Simulation summary

When an interstitial F atom in cubic indium oxide (charge -1, no free-carrier scattering, 1e20 defects/cm³) is calculated with HSE06 (partly with r2SCAN force constants) + T-matrix and Boltzmann transport (remark: the same calculation in r2SCAN missed its lab check on dopants that give free carriers; the defect's scattering is probably a little low), the mean phonon-defect scattering rate from the force-constant change alone (0.5 THz) is 0.029 ns⁻¹, the mean phonon-defect scattering rate from the force-constant change alone (1 THz) is 0.37 ns⁻¹, the mean phonon-defect scattering rate from the force-constant change alone (1.5 THz) is 1.5 ns⁻¹, the mean phonon-defect scattering rate from the force-constant change alone (2 THz) is 4.1 ns⁻¹, the mean phonon-defect scattering rate from the force-constant change alone (3 THz) is 20 ns⁻¹ and the mean phonon-defect scattering rate from the force-constant change alone (4 THz) is 31 ns⁻¹.

We ran r2SCAN + T-matrix and Boltzmann transport on Si on the As site in cubic boron arsenide (space group F-43m) (charge -1, no free-carrier scattering, 1e20 defects/cm³) (remark: this method missed its lab check on dopants that give free carriers) and found that its mean phonon-defect scattering rate from the force-constant change alone (1.5 THz) is 0.0021 ns⁻¹, its mean phonon-defect scattering rate from the force-constant change alone (2 THz) is 0.0079 ns⁻¹, its mean phonon-defect scattering rate from the force-constant change alone (3 THz) is 0.067 ns⁻¹, its mean phonon-defect scattering rate from the force-constant change alone (4 THz) is 0.64 ns⁻¹, its mean phonon-defect scattering rate from the force-constant change alone (6 THz) is 2.8 ns⁻¹ and its mean phonon-defect scattering rate from the force-constant change alone (8 THz) is 3.6 ns⁻¹.

We ran HSE06 (partly with r2SCAN force constants) + T-matrix and Boltzmann transport on W on the Al site in alpha-alumina (space group R-3c) (neutral, 3 unpaired electrons, 1e20 defects/cm³) (remark: the same calculation in r2SCAN missed its lab check; leaves out scattering by the defect's spin or reorientation) and found that its mean phonon-defect scattering rate from the force-constant change alone (2 THz) is 0.47 ns⁻¹, its mean phonon-defect scattering rate from the force-constant change alone (3 THz) is 2.4 ns⁻¹, its mean phonon-defect scattering rate from the force-constant change alone (4 THz) is 7.6 ns⁻¹, its mean phonon-defect scattering rate from the force-constant change alone (6 THz) is 35 ns⁻¹, its mean phonon-defect scattering rate from the force-constant change alone (8 THz) is 57 ns⁻¹ and its mean phonon-defect scattering rate from the force-constant change alone (12 THz) is 110 ns⁻¹.

We ran PBEsol (partly with r2SCAN force constants) + T-matrix and Boltzmann transport on B on In's site in zinc-blende InP (space group F-43m) (neutral, 1e20 defects/cm³) (remark: the same calculation in r2SCAN missed its lab check) and found that its mean phonon-defect scattering rate from the force-constant change alone (0.5 THz) is 0.051 ns⁻¹, its mean phonon-defect scattering rate from the force-constant change alone (1 THz) is 1.4 ns⁻¹, its mean phonon-defect scattering rate from the force-constant change alone (1.5 THz) is 17 ns⁻¹, its mean phonon-defect scattering rate from the force-constant change alone (2 THz) is 64 ns⁻¹ and its mean phonon-defect scattering rate from the force-constant change alone (3 THz) is 62 ns⁻¹.

When an interstitial H atom in baddeleyite-type hafnium oxide (charge -1, no free-carrier scattering, 1e20 defects/cm³) is calculated with HSE06 (partly with r2SCAN force constants) + T-matrix and Boltzmann transport (remark: the same calculation in r2SCAN missed its lab check on dopants that give free carriers; the defect's scattering is probably a little low; the host's anharmonic force constants fit less well than usual), the mean phonon-defect scattering rate from the force-constant change alone (1.5 THz) is 2.9 ns⁻¹, the mean phonon-defect scattering rate from the force-constant change alone (2 THz) is 21 ns⁻¹, the mean phonon-defect scattering rate from the force-constant change alone (3 THz) is 38 ns⁻¹, the mean phonon-defect scattering rate from the force-constant change alone (4 THz) is 42 ns⁻¹, the mean phonon-defect scattering rate from the force-constant change alone (6 THz) is 58 ns⁻¹ and the mean phonon-defect scattering rate from the force-constant change alone (8 THz) is 83 ns⁻¹.

We ran r2SCAN + T-matrix and Boltzmann transport on C on Be's site in wurtzite BeO (space group P63mc) (charge -4, C relaxed off the site, like an interstitial beside a vacancy, no free-carrier scattering, 1e20 defects/cm³) (remark: this method missed its lab check on dopants that give free carriers; the defect's scattering is probably a little low) and found that its mean phonon-defect scattering rate from the force-constant change alone (3 THz) is 10 ns⁻¹, its mean phonon-defect scattering rate from the force-constant change alone (4 THz) is 48 ns⁻¹, its mean phonon-defect scattering rate from the force-constant change alone (6 THz) is 270 ns⁻¹, its mean phonon-defect scattering rate from the force-constant change alone (8 THz) is 300 ns⁻¹, its mean phonon-defect scattering rate from the force-constant change alone (12 THz) is 290 ns⁻¹ and its mean phonon-defect scattering rate from the force-constant change alone (16 THz) is 350 ns⁻¹.

When Sn on the Al site in AlSb (aluminum antimonide) (space group F-43m) (charge +1, no free-carrier scattering, 1e20 defects/cm³) is calculated with PBEsol (partly with r2SCAN force constants) + T-matrix and Boltzmann transport (remark: the same calculation in r2SCAN missed its lab check on dopants that give free carriers; the defect's scattering is probably a little low), the mean phonon-defect scattering rate from the force-constant change alone (0.5 THz) is 0.0043 ns⁻¹, the mean phonon-defect scattering rate from the force-constant change alone (1 THz) is 0.13 ns⁻¹, the mean phonon-defect scattering rate from the force-constant change alone (1.5 THz) is 3.3 ns⁻¹, the mean phonon-defect scattering rate from the force-constant change alone (2 THz) is 15 ns⁻¹ and the mean phonon-defect scattering rate from the force-constant change alone (3 THz) is 2.6 ns⁻¹.

We ran PBEsol (partly with r2SCAN force constants) + T-matrix and Boltzmann transport on Ca on Mg's site in MgO (space group Fm-3m) (neutral, 1e20 defects/cm³) (remark: the same calculation in r2SCAN missed its lab check) and found that its mean phonon-defect scattering rate from the force-constant change alone (2 THz) is 0.084 ns⁻¹, its mean phonon-defect scattering rate from the force-constant change alone (3 THz) is 0.43 ns⁻¹, its mean phonon-defect scattering rate from the force-constant change alone (4 THz) is 1.5 ns⁻¹, its mean phonon-defect scattering rate from the force-constant change alone (6 THz) is 8.3 ns⁻¹, its mean phonon-defect scattering rate from the force-constant change alone (8 THz) is 40 ns⁻¹ and its mean phonon-defect scattering rate from the force-constant change alone (12 THz) is 120 ns⁻¹.

We ran HSE06 (partly with r2SCAN force constants) + T-matrix and Boltzmann transport on In on C's site in C (space group Fd-3m) (charge -1, no free-carrier scattering, 1e20 defects/cm³) (remark: the same calculation in r2SCAN missed its lab check on dopants that give free carriers; from a small supercell, whose images affect the defect strongly) and found that its mean phonon-defect scattering rate from the force-constant change alone (4 THz) is 0.24 ns⁻¹, its mean phonon-defect scattering rate from the force-constant change alone (6 THz) is 1.3 ns⁻¹, its mean phonon-defect scattering rate from the force-constant change alone (8 THz) is 4.6 ns⁻¹, its mean phonon-defect scattering rate from the force-constant change alone (12 THz) is 48 ns⁻¹, its mean phonon-defect scattering rate from the force-constant change alone (16 THz) is 200 ns⁻¹ and its mean phonon-defect scattering rate from the force-constant change alone (24 THz) is 110 ns⁻¹.

We ran r2SCAN + T-matrix and Boltzmann transport on N on the O site in beta-gallium oxide (space group C2/m) (threefold (two tetrahedral Ga neighbors) O site, charge -1, no free-carrier scattering, 1e20 defects/cm³) (remark: this method missed its lab check on dopants that give free carriers; the defect's scattering is probably a little low; the longest shear waves are probably too slow) and found that its mean phonon-defect scattering rate from the force-constant change alone (1 THz) is 0.038 ns⁻¹.

We ran HSE06 (partly with r2SCAN force constants) + T-matrix and Boltzmann transport on Fe on the Si site in β-silicon nitride (charge -2, 4 unpaired electrons, no free-carrier scattering, 1e20 defects/cm³) (remark: the same calculation in r2SCAN missed its lab check on dopants that give free carriers; the defect's scattering is probably a little low; leaves out scattering by the defect's spin or reorientation; this method makes the pure crystal's conductivity far too high) and found that its mean phonon-defect scattering rate from the force-constant change alone (2 THz) is 1.2 ns⁻¹, its mean phonon-defect scattering rate from the force-constant change alone (3 THz) is 17 ns⁻¹, its mean phonon-defect scattering rate from the force-constant change alone (4 THz) is 45 ns⁻¹, its mean phonon-defect scattering rate from the force-constant change alone (6 THz) is 240 ns⁻¹, its mean phonon-defect scattering rate from the force-constant change alone (8 THz) is 190 ns⁻¹ and its mean phonon-defect scattering rate from the force-constant change alone (12 THz) is 140 ns⁻¹.

When P on the Si site in zincblende Ge0.5Si0.5 (ordered model, charge +1, no free-carrier scattering, 1e20 defects/cm³) is calculated with r2SCAN + T-matrix and Boltzmann transport (remark: this method missed its lab check on dopants that give free carriers; the real, disordered material conducts heat much less well), the mean phonon-defect scattering rate from the force-constant change alone (0.5 THz) is 0.00024 ns⁻¹, the mean phonon-defect scattering rate from the force-constant change alone (1 THz) is 0.0059 ns⁻¹, the mean phonon-defect scattering rate from the force-constant change alone (1.5 THz) is 0.046 ns⁻¹, the mean phonon-defect scattering rate from the force-constant change alone (2 THz) is 0.23 ns⁻¹, the mean phonon-defect scattering rate from the force-constant change alone (3 THz) is 5.8 ns⁻¹ and the mean phonon-defect scattering rate from the force-constant change alone (4 THz) is 4.5 ns⁻¹.

We ran PBEsol (partly with r2SCAN force constants) + T-matrix and Boltzmann transport on Sn on B's site in zinc-blende BP (space group F-43m) (charge +1, no free-carrier scattering, 1e20 defects/cm³) (remark: the same calculation in r2SCAN missed its lab check on dopants that give free carriers; from a small supercell, whose images affect the defect strongly) and found that its mean phonon-defect scattering rate from the force-constant change alone (1.5 THz) is 0.035 ns⁻¹, its mean phonon-defect scattering rate from the force-constant change alone (2 THz) is 0.11 ns⁻¹, its mean phonon-defect scattering rate from the force-constant change alone (3 THz) is 0.65 ns⁻¹, its mean phonon-defect scattering rate from the force-constant change alone (4 THz) is 2.6 ns⁻¹, its mean phonon-defect scattering rate from the force-constant change alone (6 THz) is 78 ns⁻¹ and its mean phonon-defect scattering rate from the force-constant change alone (8 THz) is 120 ns⁻¹.

We ran PBEsol (partly with r2SCAN force constants) + T-matrix and Boltzmann transport on an interstitial Cl atom in silicon-I (charge +1, no free-carrier scattering, 1e20 defects/cm³) (remark: the same calculation in r2SCAN missed its lab check on dopants that give free carriers; from a small supercell, whose images affect the defect strongly; rough, as an atom is too loosely held to be harmonic) and found that its mean phonon-defect scattering rate from the force-constant change alone (1 THz) is 0.019 ns⁻¹, its mean phonon-defect scattering rate from the force-constant change alone (1.5 THz) is 0.13 ns⁻¹, its mean phonon-defect scattering rate from the force-constant change alone (2 THz) is 0.85 ns⁻¹, its mean phonon-defect scattering rate from the force-constant change alone (3 THz) is 70 ns⁻¹, its mean phonon-defect scattering rate from the force-constant change alone (4 THz) is 83 ns⁻¹ and its mean phonon-defect scattering rate from the force-constant change alone (6 THz) is 59 ns⁻¹.

When Be on the Zn site in wurtzite zinc oxide (space group P63mc) (neutral, 1e20 defects/cm³) is calculated with PBEsol (partly with r2SCAN force constants) + T-matrix and Boltzmann transport (remark: the same calculation in r2SCAN missed its lab check; the longest shear waves are probably too slow), the mean phonon-defect scattering rate from the force-constant change alone (0.5 THz) is 0.036 ns⁻¹ and the mean phonon-defect scattering rate from the force-constant change alone (1 THz) is 0.39 ns⁻¹.

We ran r2SCAN + T-matrix and Boltzmann transport on interstitial Fe in BN (space group F-43m) (charge +2, no free-carrier scattering, 1e20 defects/cm³) (remark: this method missed its lab check on dopants that give free carriers; the defect's scattering is probably a little low; rough, as a distortion around the defect is nearly unstable) and found that its mean phonon-defect scattering rate from the force-constant change alone (3 THz) is 9.9 ns⁻¹, its mean phonon-defect scattering rate from the force-constant change alone (4 THz) is 72 ns⁻¹, its mean phonon-defect scattering rate from the force-constant change alone (6 THz) is 560 ns⁻¹, its mean phonon-defect scattering rate from the force-constant change alone (8 THz) is 150 ns⁻¹, its mean phonon-defect scattering rate from the force-constant change alone (12 THz) is 170 ns⁻¹ and its mean phonon-defect scattering rate from the force-constant change alone (16 THz) is 160 ns⁻¹.